DD-PBE0 on HSE06 geometries predicts that Ge on N's site in wurtzite GaN (P63mc) (charge 0, spin 1/2, about C1 symmetry, nucleus: Ga with 3 N at 1.93 to 1.96 Å and 1 Ge at 2.26 Å, 2.26 Å from the atom with the most spin) (remark: the isotropic part lacks core polarization) has an isotropic ⁶⁹Ga hyperfine coupling a of 28.9 MHz and an axial ⁶⁹Ga hyperfine coupling b (A∥ = a + 2b) of 15.3 MHz.